antiperovskite Ca3SnO (space group Pm-3m, no. 221), biaxially strained by -0.75% in the (111) plane
functional: rSCAN
strain energy per atom: 1.113 meV per atom
⟨σ∥⟩ (tension positive): -1.170 GPa

orthorhombic ordered Ge0.5Si0.5O2 (space group Cmmm, no. 65), biaxially strained by +1.6% in the (010) plane
functional: MACE-MPA-0 (machine-learned potential)
strain energy per atom: 9.958 meV per atom
⟨σ∥⟩ (tension positive): 10.85 GPa

zinc metasilicate ilmenite, uniaxial [1-100] strain of -2.25%, laterally clamped
functional: MACE-MPA-0 (machine-learned potential)
strain energy per atom: 5.766 meV per atom
applied uniaxial stress (σ > 0 for tension): -9.023 GPa

orthorhombic thallium(I) orthovanadate (space group Imm2, no. 44), [100] axis strained uniaxially by -1.5%
functional: r²SCAN
strain energy per atom: 0.765 meV per atom
applied uniaxial stress (σ > 0 for tension): -0.827 GPa

trigonal I2 Sr2 Te1 (space group P-3m1, no. 164), biaxially strained by +2% in the (0001) plane
functional: rVV10
strain energy per atom: 3.435 meV per atom
⟨σ∥⟩ (tension positive): 0.639 GPa

cubic Cu2 La1 Mg1 (space group Fm-3m, no. 225), (111)-plane biaxial strain: +3.6%, cell clamped out of plane
functional: HSE12s
remark: doubtful
strain energy per atom: 16.82 meV per atom

rhombohedral ordered Cd0.5Zn0.5S (space group R3m, no. 160), uniaxial [0001] strain of -2.4%, laterally clamped
functional: Stillinger-Weber (force field)
strain energy per atom: 5.997 meV per atom
applied uniaxial stress (σ > 0 for tension): -3.769 GPa

tetragonal Ge1 Ti1 V1 (space group I4/mmm, no. 139), uniaxial [100] strain of +1%, laterally clamped
functional: MACE-MPA-0 (machine-learned potential)
strain energy per atom: 1.004 meV per atom
applied uniaxial stress (σ > 0 for tension): 2.092 GPa

TiSiC2 (space group R3m), +2% biaxial strain in the (0001) plane, other dimensions held
functional: SevenNet-l3i5 (machine-learned potential)
strain energy per atom: 11.44 meV per atom
⟨σ∥⟩ (tension positive): 7.585 GPa

tetragonal barium zirconium oxide (space group I4/mcm, no. 140), biaxially strained by -3% in the (001) plane
functional: r2SCAN-L
strain energy per atom: 27.19 meV per atom
⟨σ∥⟩ (tension positive): -9.549 GPa

tetragonal Cu1 O4 Sr2 Zn1 (space group P4/mmm, no. 123), biaxially strained by -1% in the (001) plane
functional: CHGNet 0.3.0 (machine-learned potential)
strain energy per atom: 1.203 meV per atom
⟨σ∥⟩ (tension positive): -1.299 GPa

famatinite-type Cu3AsSe4, uniaxial [001] strain of +1.6%, laterally clamped
functional: HSE
strain energy per atom: 1.446 meV per atom
applied uniaxial stress (σ > 0 for tension): 1.338 GPa

cubic Cu4 In1 Sc1 (space group F-43m, no. 216), uniaxial [001] strain of +2.4%, laterally clamped
functional: PET-OMat-S (machine-learned potential)
strain energy per atom: 4.055 meV per atom
applied uniaxial stress (σ > 0 for tension): 3.544 GPa

Li3TaO4 (space group C2/m), +2% biaxial strain in the (001) plane, other dimensions held
functional: r²SCAN
strain energy per atom: 5.953 meV per atom
⟨σ∥⟩ (tension positive): 4.873 GPa

LaAgMo2O8 (space group I-4), +3% biaxial strain in the (001) plane, other dimensions held
functional: r2SCAN+rVV10
strain energy per atom: 14.53 meV per atom
⟨σ∥⟩ (tension positive): 5.173 GPa

Pb5SeTe4 (space group C2/m), +3% biaxial strain in the (010) plane
functional: GFN1-xTB (tight binding)
strain energy per atom: 26.82 meV per atom
⟨σ∥⟩ (tension positive): 4.655 GPa

rhombohedral Be3 Se1 Te4 Zn2 (space group R3m, no. 160), uniaxial [11-20] strain of -2.25%, laterally clamped
functional: r²SCAN
strain energy per atom: 4.270 meV per atom
applied uniaxial stress (σ > 0 for tension): -2.614 GPa

tetragonal Al2 Se5 (space group I4/m, no. 87), biaxially strained by -0.5% in the (001) plane
functional: PET-MAD-S 1.6 (machine-learned potential)
strain energy per atom: 0.168 meV per atom
⟨σ∥⟩ (tension positive): -0.216 GPa

Pb2MgSnSe4 (space group P2/m), +2.25% uniaxial strain along [010]
functional: LDA
strain energy per atom: 2.367 meV per atom
applied uniaxial stress (σ > 0 for tension): 1.249 GPa

cubic Ba2 O6 Ta1 Tl1 (space group Fm-3m, no. 225), [001] axis strained uniaxially by +1.6%
functional: PET-OMat-S (machine-learned potential)
strain energy per atom: 1.762 meV per atom
applied uniaxial stress (σ > 0 for tension): 2.212 GPa

rhombohedral ordered InAs0.4Sb0.6 (space group R3m, no. 160), biaxially strained by +0.75% in the (11-20) plane
functional: r²SCAN
strain energy per atom: 0.961 meV per atom
⟨σ∥⟩ (tension positive): 0.664 GPa

ScInAl2N4 (space group P-4m2), +2.4% biaxial strain in the (001) plane, other dimensions held
functional: r²SCAN
strain energy per atom: 15.84 meV per atom
⟨σ∥⟩ (tension positive): 8.232 GPa

ScZnAlO4 (space group R3m), +2.4% uniaxial strain along [0001], other dimensions held
functional: GGA-PBEsol
strain energy per atom: 5.185 meV per atom
applied uniaxial stress (σ > 0 for tension): 6.902 GPa

cubic Ir7 Ti1 (space group Fm-3m, no. 225), biaxially strained by +2% in the (001) plane
functional: PET-OMat-S (machine-learned potential)
strain energy per atom: 18.34 meV per atom
⟨σ∥⟩ (tension positive): 9.794 GPa